First-principles data

compound & space group & system & method & ΔE_H* (anion site) [eV] \\
\hline
CrLu$_2$O$_6$ (011) & P2$_1$2$_1$2$_1$ & on: anion & r2SCAN & -2.39 \\
Mn$_7$Mg$_8$CuO$_{24}$ (001) & P$\bar{1}$ & on: anion & r²SCAN+U & -2.26 \\
Al$_3$NiSi$_2$O$_{10}$ (110) & Pnn2 & - & r2SCAN & -1.49 \\
CuNdO$_3$ (111) & C2/m & - & r2SCAN & -1.45 \\
MgMnO3 & R-3 & (0001) surface, on: anion & r²SCAN+U & -0.74 \\
UMgBa$_2$O$_6$ (110) & Fm$\bar{3}$m & on: anion & r2SCAN & -0.61 \\
Ta$_{13}$O$_{33}$ (10$\bar{1}$) & C2 & on: anion & r2SCAN & -2.43 \\
SnHfGaBiO$_8$ (010) & Imm2 & on: anion & r2SCAN & -2.78 \\